Simulation summary

According to r²SCAN, Sr2Zn3Ga (space group Fmmm) has a position of the reflectivity dip of 420 nm and a minimum reflectance of the dip of 26 %.

At the r²SCAN+rVV10 level, TeI4 (space group P-1) shows an avg. Bader vol. (Te) of 24.2 Å^3 and an avg. Bader vol. (I) of 45.8 Å^3.

According to r²SCAN+rVV10, Tl5Mg3Br12 (space group P-62m) has an ε_2 at 0.5 eV excluding the intraband (Drude) term of 5.5, an ε_2 at 0.75 eV excluding the intraband (Drude) term of 1.4, an ε_2 at 1 eV excluding the intraband (Drude) term of 1.3, an ε_2 at 1.25 eV excluding the intraband (Drude) term of 1.3, an ε_2 at 1.5 eV excluding the intraband (Drude) term of 1.5 and an ε_2 at 2 eV excluding the intraband (Drude) term of 0.16.

At the r²SCAN level, CrFeRh2 (space group Pmmm) shows a Fermi-level density of states of 0.57 per eV per atom.

According to r²SCAN+rVV10, AgMg2InSe4 (space group Cm) has a per-atom electron population of the occupied Ag(4d) states of 9.8, an Ag 4d-band center vs. VBM (occupied states) of -3.13 eV, a per-atom electron population of the occupied In(5s) states of 1.0, an In 5s-band center vs. VBM (occupied states) of -6.58 eV, a per-atom electron population of the occupied In(5p) states of 1.6 and a per-atom electron population of the occupied Se(4p) states of 5.0.

According to r²SCAN, Nb2Ni3Zn (space group Fmmm) has an ε_2 at 3 eV excluding the intraband (Drude) term of 20 and an ε_2 at 5 eV excluding the intraband (Drude) term of 9.2.

According to r²SCAN+rVV10, Sr2Pd3Bi5 (space group Cmc2_1) has a product of resistivity and electron mean free path along the least favourable axis of 68.7 ×10⁻¹⁶ Ω m².

According to r²SCAN, MnPdGe (space group P-62m) has a V_zz at the Mn nucleus of -0.63 ×10²¹ V/m², a η_Q(Mn) of 0.49, an unsigned quadrupole coupling constant (QCC) of Mn of 5.06 MHz and a highest nuclear quadrupole resonance frequency of manganese of 1.46 MHz.